| Compound | System | Method | Remark | Anharmonic vibrational frequency in the Morse approximation [cm-1] |
|---|---|---|---|---|
| OH-terminated α-cristobalite SiO2(101) with 4.9 single Si-OH groups per nm² | band of the O-H stretch of hydrogen-bonded OH bonded to Si (the higher in wavenumber of 2 such; one mode per cell) at the reacting site after the step O-H* + Hf(OiPr)4 → O-Hf(OiPr)3* + iPrOH, cell area 1.6 nm² | r2SCAN+rVV10 | such values missed their lab check in r2SCAN+rVV10; the product may have lower forms; rough for a hydrogen-bonded group | 3232 |